Computed values

RPBE on r2SCAN geometries gives Fe migration by the vacancy mechanism in TaC (Fm-3m) (on C's site, paired with a vacancy of C, rich limits set by the pure elements or spontaneous vacancies, ignoring other compounds) (remark: the same calculation in r2SCAN missed its lab check; diffusion in real samples may be far faster) a diffusion activation energy at the equilibrium vacancy concentration under Ta-rich conditions of 2.05 eV and a diffusion activation energy at the equilibrium vacancy concentration under C-rich conditions of 2.46 eV.

DFT (r2SCAN) predicts that the V_O-Al_Ga associate in β-gallium oxide (C2/m, monoclinic) (mean bond lengths 2.00 Å to the 6 O neighbours of the Ga site and 1.87 Å to the 3 Ga neighbours of the O site, net magnetization 1 μB at charge +1 and 0 μB at charge 0, metastable configuration of charge +1) (remark: one charge is never the lowest (negative U); the pair isn't bound at some charges) has a configuration coordinate displacement ΔQ for the +1/0 transition of 3.25 amu^½ Å and a peak atomic displacement for the +1/0 charge-state pair of 0.24 Å.

harmonic transition-state theory on rev-vdW-DF2 gives the formation of iPr-amd* and SiH3* from SiH3N(C(CH3)(NCH(CH3)2))(CH(CH3)2)* on the CoSi2(111) surface terminated by Si atoms (iPr-amd: N,N'-diisopropylacetamidinate) (remark: this method missed its lab check on barriers; a lower, chelated state may have been missed) a log10 k_fwd (s⁻¹) at 200 °C of 4.7, a log10 k_fwd (s⁻¹) at 300 °C of 6.1 and a log10 k_fwd (s⁻¹) at 400 °C of 7.1.

PBEsol on HSE06 geometries predicts that the Sc_Si-Mg_Si associate in 4H-silicon carbide (P63mc, hexagonal) (4H polytype, charge 0, spin 3/2, on the hexagonal site of Si and the quasi-cubic site of Si, about Cs symmetry, nucleus: Sc with 4 C at 2.10 to 2.15 Å, part of the defect, 2.1 Å from the atom with the most spin) (remark: transition-metal guests' couplings missed their lab check; the ground state is unsure) has an isotropic ⁴⁵Sc hyperfine coupling constant A_iso of -0.76 MHz and an axial anisotropic part b of the scandium-45 hyperfine tensor (A∥ = a + 2b) of 6.95 MHz.

hybrid DFT (HSE06) predicts that interstitial H near the interface of pseudomorphic Ge on Si(001) (6.8 Å into the Si from interface 1, bonded to 2 Si at charge +1, bonded to 1 Si at charge -1) (remark: one site in one model) has a net spin moment of the cell at charge 0 of 1 μ_B, a minimum bond length at the H atom (H–Si bond), charge state 0 of 1.624 Å, a Q(H) from IAO analysis, charge state 0 of -0.11 e and a maximum Hirshfeld spin moment on a single atom (Si), charge state 0 of 0.17 μ_B.

rev-vdW-DF2 predicts that the surface reaction Ru(acac)2(CO)2* -> Ru(CH3C(O)CHC(CH2)O)(acac)(CO)2* + H* on the (10-15) surface of Ru precovered with 5.9 NH per nm² (1.69 nm² cell, acac: acetylacetonate) (remark: the search may have missed a lower arrangement of the layer) has a C-H bond length in the transition state (breaking bond) of 1.53 Å, a rigid-slab imaginary frequency at the first-order saddle point, given as a positive number of 986 cm-1, a Bader charge on the adsorbate in the transition state (net) of -1.27 e and a ZPE correction to E_a,fwd of -0.17 eV.

HSE06 on r2SCAN geometries gives an O atom (bonded to 4 Zn at 1.88 to 2.06 Å) in amorphous Ga-Zn oxide (Ga:Zn = 1:2) (defect-free, quenched sample 5) (remark: such values missed their lab check; a learned potential made the glass; the sign means little, as η is near 1) a NQCC C_Q for ¹⁷O of 0.99 MHz.

LAK gives Al-substituted Hf site in an a-HfO2 layer stack contacted by TiN(001) electrodes (interface 1, a-HfO2 side, 3.2 Å from the electrode's outermost atomic plane, N_1O_5-coordinated site, 8.6×10¹³/cm²) (remark: one site in one model; the defect moves or rebonds away from this site; includes a wider rearrangement of the stack; only its sign was checked against measurements) an electron Schottky barrier shift (positive if the effective work function rises) of 0.23 eV.

DFT (PBEsol) gives the band of the antisymmetric deformation of CH3 bonded to In (4 modes per cell) at the reacting site after the step O-SiMe3* + InMe3 → O-InMe2* + SiMe4 (earlier: SiMe3(NMe2) binds at O-H and loses NMe2 as HNMe2) on α-cristobalite SiO2(101) with 4.9 single silanols per nm² (1.6 nm² cell) (remark: such values missed their lab check in r2SCAN+rVV10; another conformer than in r2SCAN+rVV10; the product may have lower forms) an intensity-weighted harmonic frequency ΣI_iω_i/ΣI_i of 1384 cm-1.

HSE06 on r2SCAN geometries predicts that a Zn atom (neighbours O at 1.86, 1.87 and 1.97 Å; nearest metal Zn at 2.91 Å; 2.49 Å from the defect) at an O vacancy (charge +2; the missing O was bonded to 4 Zn; nearest metals Zn at 1.9 Å, Zn at 2.2 Å, Zn at 2.5 Å, Zn at 2.5 Å and Zn at 3.3 Å) in amorphous ternary oxide containing indium and zinc in a mole ratio of 1 to 5 (remark: such values missed their lab check; a learned potential made the glass) has an electric quadrupole interaction constant C_Q(⁶⁷Zn) of 52.7 MHz and an asymmetry parameter η of the electric field gradient tensor of 0.55.

HSE06 ΔSCF on r2SCAN geometries predicts that Si on La's site next to Si on La's site in hexagonal La2O3 (P-3m1) (charge 0, atom: O with 1 Si at 1.64 Å and 3 La at 2.51 to 3.27 Å, 1.6 Å from the defect) (remark: such values missed their lab check) has an O 1s core-level shift relative to the same site in the perfect crystal of 0.79 eV and an O 1s BE shift referenced to the mean over O sites in the pristine host of 0.92 eV.

PBEsol on r2SCAN geometries gives an interstitial Sn in 42% H a-SiC:H (total cell charge 0, mean over cells of the lowest-energy site) (remark: not checked against measurements; the glass is a bond-switching model) an E_sol (ref. bulk Sn) of 1.71 eV and a solution energy relative to an isolated Sn atom of -1.86 eV.

PBEsol on rescaled r2SCAN geometries predicts that mode I cleavage on (111) in strontium oxide (Fm-3m, cubic) (stepped cleavage, 7.30 × 7.30 Å surface cell, γ = 60°) (remark: not checked against measurements; may depend on the slab's thickness) has a relaxed work of separation W_sep for the lowest-energy structure found with r2SCAN (both surfaces combined) of 2.46 J/m².

vdW-DF2 predicts that PH3/c(2×2)-Cl/Cu(100), θ(Cl) = 0.5 ML in fourfold hollow sites (0.99 intact molecules per nm²) (remark: not checked against measurements) has a ΔE_ads (negative means binding) of -0.19 eV.

HSE06 ΔSCF on r2SCAN geometries gives an O atom (of a hydroxyl; neighbours Zn at 2.07 Å (which has 5 O), In at 2.25 Å (5 O), In at 2.26 Å (4 O); H at 0.993 Å; 0.99 Å from the defect) at interstitial H (charge -1; as a hydroxyl; nearest metals Zn at 2.4 Å, Zn at 2.4 Å, Zn at 2.4 Å, Zn at 2.4 Å and In at 2.5 Å) in amorphous ternary oxide containing indium and zinc in a mole ratio of 1 to 2 (remark: a learned potential made the glass; it may ionize in a larger cell; metals trap two of the electrons, and in HSE06 such forms are almost never as stable as charge +1; without the cell's charged background, about 0.2 eV higher per unit of positive charge) a ΔBE(O 1s) relative to the O mean in the defect-free film of 1.29 eV.

r2SCAN on HSE06 geometries gives the Ti_Hf-Sc_Hf associate in monoclinic hafnium oxide (charge 0, spin 1/2, about C1 symmetry, nucleus: Hf with 7 O at 2.05 to 2.23 Å, 2.23 Å from the atom with the most spin) (remark: a lower, rearranged state exists; the isotropic part lacks core polarization) a ¹⁷⁷Hf Fermi contact hyperfine interaction of -15.4 MHz and a ¹⁷⁷Hf anisotropic hyperfine parameter b (A∥ = a + 2b) of -0.51 MHz.

DFT (r2SCAN) gives tetragonal (P42/nmc) ZrO2 with Ba on 6.25% of the cation sites and Nb on 12.5% of the cation sites (stress-free, one quasi-random Zr26Nb4Ba2O64 cell) (remark: the same calculation in r2SCAN+rVV10 missed its lab check; the tetragonal cell is distorted, and is tetragonal only on average) a relative energy with respect to the ferroelectric Pca2_1 phase of -11.6 meV per formula unit.

DFT (PBEsol) gives perovskite PbTiO3 with 1 Zr for Ti in 8 formula units (stress-free, space group P4mm, pseudocubic axes a ≤ b ≤ c, single domain at 0 K and fixed strain) (remark: the same calculation in r2SCAN+rVV10 missed its lab check; functionals give different forms of the perovskite cell; the cell is polar, so this may be a frozen ferroelectric's response) a b-axis relative permittivity between −1 and +1 MV/cm of 114, a b-axis polarisation at 1 MV/cm relative to zero field of 10.01 μC cm⁻² and a volumetric capacitive energy density at 1 MV cm⁻¹ along b of 4.95 J/cm³.

r2SCAN ΔSCF on r2SCAN+rVV10 geometries gives a C atom (in C4CrO4; bonded to O and Cr, and to 2 Ir of the surface) of reacted Cr(CO)6 (split into C4CrO4 (on Ir), CO2 (with O from the slab, with no bond to the surface) and CO (on Ir)) on Ir(111) surface with a 1/4 ML (2×2) oxygen overlayer in fcc hollow sites (adsorbate coverage of 0.98 per nm²) (remark: its lab check passed, but had no case like this; other products may be lower) an E_B(C 1s) (E_F = 0, calibrated to one experimental line) of 285.66 eV.

r2SCAN+rVV10 predicts that the band of the bend of NH bonded to two Si (the highest in wavenumber of 3 such; one mode per cell) at the reacting site after the step N-H* + B2H6 → N-B2H5* + H2 on β-Si3N4(0001) (NH2: 6.0 nm⁻², NH: 6.0 nm⁻²) (1.5 nm² per periodic cell) (remark: the product may have lower forms) has a participation of the named motion in the band of 77 %.

hybrid DFT (HSE06) predicts that interstitial H near the interface of amorphous Y2O3 on amorphous SiO2 (5.6 Å into the amorphous Y2O3 from interface 2, bonded to 1 O + 1 Y at charge +1, bonded to 4 Y at charge -2) (remark: one site in one model; its depth differs with its charge) has a net spin moment of the cell at charge -1 of 0.00 μ_B, a minimum bond length at the H atom (H–Y bond), charge state -1 of 2.243 Å and a Q(H) from IAO analysis, charge state -1 of -0.34 e.

DFT (r2SCAN) predicts that substitutional Ag at the Ir site of the Σ5 (310)[001] symmetric tilt grain boundary in CsCl-type IrAl (area per solute atom of 0.85 nm²) (remark: not checked against measurements) has a Rice-Wang change in cleavage work per impurity atom (negative when embrittling), impurity at its minimum-energy site on either cleaved surface of -0.96 eV, a work of separation with solute minus that without, per area (solute at the most stable site of either fracture surface) of -0.18 J/m² and a segregation energy at the free surface for the solute in its preferred site on either fracture surface, zero at a substitutional site in bulk IrAl (negative = segregates) of -1.83 eV.

r2SCAN+rVV10 gives rock salt GaN with Zn on 16.7% of the cation sites and Sn on 16.7% of the cation sites (stress-free, one quasi-random Ga32Zn8Sn8N48 cell) (remark: the same calculation in HSE06 missed its lab check) a theoretical band gap (counting any defect levels) of 0.86 eV.

DFT (r2SCAN) predicts that B diffusion along the Σ9 (221)[1-10] symmetric tilt grain boundary in bcc Mo (remark: this method missed its lab check) has a boron interstitial migration energy in the [1-10] direction of 1.53 eV and a boron interstitial migration energy in the [11-4] direction of 2.25 eV.